DFT results

- HfZrO$_{4}$ [Pc, #7], H–Y defect pair ($\mathrm{H_{i}}$–$\mathrm{Y_{Hf}}$), polar orthorhombic phase, Hf and Zr in alternate (001) planes, charge -1, spin 1/2, about C1 symmetry, nucleus: O with 1 Hf at 2.10 Å, 2 Zr at 2.13 to 2.20 Å and 1 Y at 2.38 Å, 2.2 Å from the atom with the most spin: HSE06 (remark: this charge is never the stable one) net p spin on the atom (in its PAW sphere) 0.019 electrons
- rutile SnO2 [P42/mnm], N on O's site next to Zn on Sn's site, charge +2, spin 1/2, about C1 symmetry, nucleus: O with 1 N at 1.35 Å and 2 Sn at 2.14 to 2.30 Å, 1.35 Å from the atom with the most spin: HSE06 net p spin on the atom (in its PAW sphere) 0.141 electrons
- wurtzite AlN, O–Li defect pair (ON–LiAl), charge 0, spin 1/2, about Cs symmetry, nucleus: N with 4 Al at 1.88 to 1.89 Å, 2.9 Å from the atom with the most spin: HSE06 net p spin on the atom (in its PAW sphere) 0.032 electrons
- beta-Ga$_{2}$O$_{3}$, Mg–F defect pair (MgGa–FO), charge +1, spin 1/2, on the O site with 3 Ga at a mean 1.91 Å and the Ga site with 6 O at a mean 2.00 Å, about C1 symmetry, nucleus: O with 2 Ga at 1.92 to 2.11 Å and 1 Mg at 2.13 Å, with the most spin: HSE06 net p spin on the atom (in its PAW sphere) 0.696 electrons
- rock salt MgO, vacancy–Ti defect pair (VMg–TiMg), charge +1, spin 1/2, about Cs symmetry, nucleus: O with 5 Mg at 2.01 to 2.07 Å, 3.06 Å from the atom with the most spin, mean of 2 alike: HSE06 (remark: HSE06, which gave the structure, may spread the hole too far) net p spin on the atom (in its PAW sphere) 0.029 electrons
- corundum (Al$_{2}$O$_{3}$), Zn–C defect pair (ZnAl–CAl), charge +1, spin 1/2, about C1 symmetry, nucleus: O with 3 Al at 1.77 to 1.87 Å, 2.58 Å from the atom with the most spin: HSE06 net p spin on the atom (in its PAW sphere) 0.035 electrons
- wurtzite GaN, In–Fe defect pair (InGa–FeGa), charge 0, spin 5/2, about Cs symmetry, nucleus: N with 2 Ga at 1.93 Å, 1 Fe at 1.95 Å and 1 In at 2.10 Å, 1.95 Å from the atom with the most spin: HSE06 net p spin on the atom (in its PAW sphere) 0.106 electrons
- β-Si$_{3}$N$_{4}$, Al–Al defect pair (AlSi–AlSi), charge -1, spin 1/2, about Cs symmetry, nucleus: N with 3 Si at 1.74 to 1.75 Å, 2.84 Å from the atom with the most spin, mean of 2 alike: HSE06 net p spin on the atom (in its PAW sphere) 0.057 electrons